Calculated properties

## YRh2Zn4 (P42/mnm), (100) surface, 7.4 Å film
r2SCAN results
E_surf: 1.6 J m-2

## (010) AsFe5 surface (#65), 17.8 Å slab
r2SCAN results
remark: doubtful
E_surf: 2.7 J m-2